Within DFT (PBEsol), tetragonal ordered Fe₂Sb₀.₅As₀.₅ in #99 is found to have a D(E) averaged from about 0.4 eV below to about 0.4 eV above E_F of 1.007 states/eV per atom, a DOS spin polarization near E_F of -37.60 % and a largest atomic spin magnetic moment of 2.483 μB.

The (010) surface of InGaAl2P4 in Cm (9.9 Å film) was studied in HSE06@PBE, where its computed VBM–CBM gap equals 1.8 eV.

Within r2SCAN+D3(BJ), t-BaSnF₄ (remark: doubtful) is found to have a c-axis length of 10.82 angstrom. In the lab, BaSnF4 (P4/nmm) shows a = 4.36, c = 11.409 Å (tetragonal, powder, precipitated and leached in water, crystallites about 7 by 21 nm, X-ray diffraction).

Within DFT (PBEsol), the (11-20) surface of Pb5SSe2Te2 in R3m (8.8 Å film) is found to have an electron affinity of 3.8 eV.

a trigonal PtSeTe(11-20) slab in #164 (film thickness 7.8 Å) was studied in optB86b-vdW (remark: doubtful: it includes the strain energy of another functional's geometry), where its surface energy per unit area equals 1.0 J/m2.

The (110) surface of HfZr2N3 in I4/mmm (6.9 Å film) was studied in DFT (PBE), where its surface energy per unit area equals 1.4 J/m2.

NaLiTaNbO6 in C2 was studied in HSE06@PBE, where its computed width of the largest electronic gap close to E_F equals 5.950 eV and its computed energy separation between the highest filled and lowest empty states equals 5.950 eV.

a chalcopyrite CuInS₂(110) slab (film thickness 5.9 Å) was studied in DFT (PBE), where its surface energy per unit area equals 0.4 J/m2.

Within DFT (PBE), a sheet of trigonal VS₂ in #164 (2L) is found to have an electron work function of 5.5 eV.

Neutral V(O) (site 2 of 4) in monoclinic CaZrTa₂O₈ in #5 (periodic cell with 24 atoms) was studied in PBE0@PBE (remark: doubtful), where its computed width of the largest electronic gap close to E_F equals 3.264 eV.

monoclinic ordered GaP₀.₂₅As₀.₅Sb₀.₂₅ in #8 was studied in PET-OMat-S (machine-learned potential), where its V/N equals 25 A^3/atom.

a trigonal ordered In₀.₅Al₀.₅YN₂(11-20) slab in #156 (film thickness 5.4 Å) was studied in PET-OMat-S (machine-learned potential), where its surface energy per unit area equals 1.1 J/m2.